Ga4SnSe7 in Pc / r2SCAN+rVV10 / highest principal lattice thermal conductivity (LTC) at 300 K from an r2SCAN phonon BTE calculation: 0.89 W/mK
RbAgHfTe3 in P2_1/m / r2SCAN+rVV10 / highest principal lattice thermal conductivity (LTC) at 300 K from an r2SCAN phonon BTE calculation: 1.64 W/mK
AlSiO3 in P-31m / r2SCAN / highest principal lattice thermal conductivity (LTC) at 300 K from an r2SCAN phonon BTE calculation: 68.68 W/mK
chalcopyrite silver thioaluminate / r2SCAN+rVV10 / highest principal lattice thermal conductivity (LTC) at 300 K from an r2SCAN phonon BTE calculation: 1.09 W/mK
BiSc3S6 in Fdd2, temperature: 300 / r2SCAN+rVV10 / highest principal lattice thermal conductivity (LTC) at 300 K from an r2SCAN phonon BTE calculation: 2.48 W/mK / isotopically pure average lattice thermal conductivity at 300 K (r2SCAN, BTE): 2.33 W/mK / four-phonon contribution to the total scattering rate of heat-carrying phonons at 300 K (BTE, r2SCAN): 4.7 % / MFP below which phonons contribute 50% of κ_lat at 300 K (r²SCAN, BTE): 77.6 nm / κL along a at 300 K (BTE, r2SCAN): 2.48 W/mK / r2SCAN lattice thermal conductivity κL in the b direction at 300 K from the phonon Boltzmann equation: 2.42 W/mK
ordered Mg0.125Cd0.875O in P3m1 / r2SCAN / highest principal lattice thermal conductivity (LTC) at 300 K from an r2SCAN phonon BTE calculation: 7.75 W/mK / κL/κL,bulk for a grain size of 50 nm (r2SCAN, 300 K): 56.9 %
B2AsP in I-42d / r2SCAN+rVV10 / highest principal lattice thermal conductivity (LTC) at 300 K from an r2SCAN phonon BTE calculation: 268.94 W/mK
Mg2Sn2As3P in C2 / r2SCAN / highest principal lattice thermal conductivity (LTC) at 300 K from an r2SCAN phonon BTE calculation: 14.17 W/mK
chalcopyrite silver gallium ditelluride / r2SCAN+rVV10 / highest principal lattice thermal conductivity (LTC) at 300 K from an r2SCAN phonon BTE calculation: 1.59 W/mK / relative increase in κph at T = 300 K with all elements monoisotopic (r²SCAN including dispersion forces): 0.57 %
RbBiTe2 in R-3m / r2SCAN+rVV10 / highest principal lattice thermal conductivity (LTC) at 300 K from an r2SCAN phonon BTE calculation: 1.71 W/mK
Ruddlesden-Popper Ba2SnO4 in I4/mmm / r2SCAN / highest principal lattice thermal conductivity (LTC) at 300 K from an r2SCAN phonon BTE calculation: 6.69 W/mK
Mg3WN4 in Pmn2_1 / r2SCAN / highest principal lattice thermal conductivity (LTC) at 300 K from an r2SCAN phonon BTE calculation: 41.66 W/mK